amorphous In-Ga-Zn oxide (In:Ga:Zn = 2:1:1), O atom (bonded to 3 In and 1 Ga at 1.94 to 2.33 Å), defect-free, quenched sample 2 by r²SCAN with semicore states (remark: such values missed their lab check; a learned potential made the glass) → ¹⁷O C_Q -1.39 MHz
amorphous mixed oxide of indium, gallium and zinc in the atomic proportions 4:2:3, O atom (bonded to 3 In and 1 Ga; to 3 In without the defect; 2.63 Å from the defect) at interstitial H (charge -1; as a hydroxyl; nearest metals Ga at 2.4 Å, Zn at 2.5 Å, Ga at 2.8 Å, Ga at 2.9 Å and In at 3.0 Å) by DFT (r2SCAN) (remark: such values missed their lab check; a learned potential made the glass; it may ionize in a larger cell; metals trap two of the electrons, and in HSE06 such forms are almost never as stable as charge +1; includes a lasting rearrangement of the glass) → ¹⁷O C_Q 3.55 MHz, quadrupolar asymmetry parameter ηQ 0.04
amorphous mixed oxide of indium, gallium and zinc in the atomic proportions 1:3:6, O atom (bonded to 1 In, 1 Ga and 2 Zn; 3.48 Å from the defect) at an O vacancy holding one H (charge -1; as H on metal; the missing O was bonded to 2 In, 1 Ga and 1 Zn; nearest metals In at 2.0 Å, Zn at 2.0 Å, Ga at 2.5 Å, In at 2.6 Å and Zn at 3.1 Å) by DFT (r2SCAN) (remark: such values missed their lab check; a learned potential made the glass; the structure isn't a minimum in HSE06; metals trap two of the electrons, and in HSE06 such forms are almost never as stable as charge +1; includes a lasting rearrangement of the glass; the sign means little, as η is near 1) → ¹⁷O C_Q 1.32 MHz, quadrupolar asymmetry parameter ηQ 0.92
amorphous Ga2O3, O atom (bonded to 3 Ga; 2.70 Å from the defect) at an O vacancy (charge 0; the missing O was bonded to 3 Ga; nearest metals Ga at 1.4 Å, Ga at 1.6 Å, Ga at 2.1 Å, Ga at 3.0 Å and Ga at 3.4 Å) by DFT (r2SCAN) (remark: such values missed their lab check; a learned potential made the glass) → ¹⁷O C_Q 4.10 MHz, quadrupolar asymmetry parameter ηQ 0.27
amorphous mixed oxide of indium, gallium and zinc in the atomic proportions 5:1:6, O atom (bonded to 3 In and 1 Ga; 3.94 Å from the defect) at interstitial H (charge +1; as a hydroxyl; nearest metals Zn at 2.2 Å, Zn at 2.5 Å, In at 2.6 Å, In at 2.7 Å and Ga at 2.9 Å) by DFT (r2SCAN) (remark: such values missed their lab check; a learned potential made the glass) → ¹⁷O C_Q 1.90 MHz, quadrupolar asymmetry parameter ηQ 0.89
amorphous InGaZnO4 of low density (5.24 g/cm³), O atom (bonded to 2 In and 1 Ga; 3.34 Å from the defect) at an O vacancy holding one H (charge +1; as H on metal; the missing O was bonded to 1 In and 2 Zn; nearest metals In at 1.9 Å, Zn at 2.2 Å, Zn at 2.3 Å, Zn at 3.3 Å and In at 4.1 Å) by DFT (r2SCAN) (remark: such values missed their lab check; a learned potential made the glass; includes a lasting rearrangement of the glass) → ¹⁷O C_Q 3.56 MHz, quadrupolar asymmetry parameter ηQ 0.18
amorphous In-Ga-Zn oxide (In:Ga:Zn = 2:2:1), O atom (bonded to 1 In and 2 Ga; 1.77 Å from the defect) at interstitial H (charge -1; as a hydroxyl; nearest metals Ga at 2.3 Å, In at 2.4 Å, In at 2.4 Å, Zn at 2.5 Å and Ga at 2.5 Å) by LAK on r²SCAN geometries (remark: such values missed their lab check; a learned potential made the glass; it may ionize in a larger cell; metals trap two of the electrons, and in HSE06 such forms are almost never as stable as charge +1) → ¹⁷O C_Q 4.66 MHz
amorphous oxide of In and Zn in the atomic ratio 1:2, O atom (bonded to 2 In and 2 Zn; 2.88 Å from the defect) at interstitial H (charge -1; as H on metal; nearest metals Zn at 1.6 Å, In at 2.0 Å, Zn at 2.3 Å, Zn at 2.8 Å and In at 3.3 Å) by LAK on r²SCAN geometries (remark: such values missed their lab check; a learned potential made the glass; usually not the lowest form at this charge) → ¹⁷O C_Q 3.79 MHz
amorphous oxide of In and Zn in the atomic ratio 2:1, O atom (bonded to 3 In; 3.46 Å from the defect) at interstitial H (charge -1; as H on metal; nearest metals In at 1.8 Å, In at 1.9 Å, Zn at 2.9 Å, In at 3.0 Å and Zn at 3.4 Å) by LAK on r²SCAN geometries (remark: such values missed their lab check; a learned potential made the glass; usually not the lowest form at this charge) → ¹⁷O C_Q 4.80 MHz
amorphous mixed oxide of indium, gallium and zinc in the atomic proportions 1:3:2, O atom (bonded to 1 In and 3 Zn; 2.99 Å from the defect) at an O vacancy (charge 0; the missing O was bonded to 1 In, 1 Ga and 1 Zn; nearest metals Ga at 1.4 Å, Zn at 1.6 Å, In at 2.4 Å, Ga at 3.1 Å and In at 3.4 Å) by LAK on r²SCAN geometries (remark: such values missed their lab check; a learned potential made the glass) → ¹⁷O C_Q -1.81 MHz
amorphous oxide of In and Ga in the atomic ratio 2:1, O atom (bonded to 4 In; 3.88 Å from the defect) at interstitial H (charge -1; as a hydroxyl; nearest metals In at 2.5 Å, Ga at 2.5 Å, In at 2.6 Å, In at 2.6 Å and In at 2.9 Å) by LAK on r²SCAN geometries (remark: such values missed their lab check; a learned potential made the glass; it may ionize in a larger cell; metals trap two of the electrons, and in HSE06 such forms are almost never as stable as charge +1; includes a lasting rearrangement of the glass) → ¹⁷O C_Q -2.26 MHz
amorphous mixed oxide of indium, gallium and zinc in the atomic proportions 3:1:1, O atom (bonded to 4 In; 3.38 Å from the defect) at interstitial H (charge -1; as H on metal; nearest metals In at 1.8 Å, Ga at 1.8 Å, In at 3.1 Å, Ga at 3.1 Å and In at 3.4 Å) by DFT (r2SCAN) (remark: such values missed their lab check; a learned potential made the glass; usually not the lowest form at this charge) → ¹⁷O C_Q -2.47 MHz, quadrupolar asymmetry parameter ηQ 0.46